First-principles data

bare Ru(0001), tetrakis(tert-butoxo)hafnium adsorbed on a full inhibitor layer of ethanol (bound by EtOH → C2H5O* + ½ H2; 5.7 per nm²), 1.57 nm² cell by r2SCAN+rVV10 (remark: not checked against measurements) → energy of molecular adsorption, with negative values meaning bound -0.87 eV